Computed values

Rb4MnF6 [R-3c] / r2SCAN+U / stiffness coefficient c11: 47.6 GPa / stiffness coefficient c12: 20.9 GPa / stiffness coefficient c13: 18.9 GPa / stiffness coefficient c33: 71.1 GPa / stiffness coefficient c44: 16.4 GPa / stiffness coefficient c14: -0.8 GPa
orthorhombic BaCdO2 [Pnma] / r²SCAN / effective electron mass in the c direction: 0.33 mₑ / effective electron mass in the a direction: 0.34 mₑ / electron mass parallel to the b-axis: 0.35 mₑ